rVV10 predicts that Sc2Ge2Se5 in #164 has an electron effective mass m* of 0.24 m₀. MS2 predicts that Cd6SeSTe4 in #21 has an electron effective mass m* of 0.08 m₀. DFT (PBE) predicts that K4NaAgCl6 in #65 has an electron effective mass m* of 0.52 m₀. DFT (r2SCAN) predicts that ordered GeSe0.5Te0.5 in #31 (applied [001]–[010] shear of +2.25%) has an electron effective mass m* of 0.36 m₀. DFT (LDA) gives ordered Hf0.5Zr0.5SiO4 in #25 an electron effective mass m* of 0.40 m₀. DFT (PBE) predicts that HfSnS3Se in #156 (uniaxially strained by -1.2% along [1-100]) (remark: doubtful) has an electron effective mass m* of 0.44 m₀. LAK gives Ge2Si in #156 (uniaxially strained by +1.5% along [11-20]) an electron effective mass m* of 0.33 m₀. GFN1-xTB (tight binding) gives a 2D form of CuI an electron effective mass m* of 0.63 m₀. DFT (r2SCAN) gives a 2D form of Bi2GaSbTe6 (remark: doubtful) an electron effective mass m* of 0.51 m₀. DFT (LDA) gives ordered InGa0.5Al0.5O3 in #187 (uniaxially strained by -1.6% along [0001]) an electron effective mass m* of 0.22 m₀. DFT (r2SCAN) predicts that Rb3As5O9 in #157 has an electron effective mass m* of 0.63 m₀. DFT (PBE) predicts that TiWO5 in #107 (remark: doubtful) has an electron effective mass m* of 0.37 m₀.